First-principles data

Mo2Cu (P-3m1) / DFT-LDA (remark: doubtful: it includes the strain energy of another functional's geometry) / formation energy from the elements 0.40 eV/atom
La2RuMnO6 (Fm-3m) / DFT-LDA / formation energy from the elements -2.63 eV/atom
Ba2ZrPbO6 (P4/mmm) / r²SCAN (remark: doubtful: it includes the strain energy of another functional's geometry) / formation energy from the elements -2.78 eV/atom
In2GeSiO7 (Cm) / DFT-LDA / formation energy from the elements -2.20 eV/atom
PtCu2 (C2/m) / MACE-MPA-0 (machine-learned potential) / formation energy from the elements -0.12 eV/atom
ordered Al0.5Ga0.5N (Amm2) / PET-OMAD-S (machine-learned potential) (remark: doubtful: it includes the strain energy of another functional's geometry) / formation energy from the elements -0.61 eV/atom
AlBAs2 (P3m1) / MACE-MPA-0 (machine-learned potential) (remark: doubtful: it includes the strain energy of another functional's geometry) / formation energy from the elements 0.20 eV/atom
Ti2IrRuSi4 (Pm) / GGA-PBEsol / formation energy from the elements -0.60 eV/atom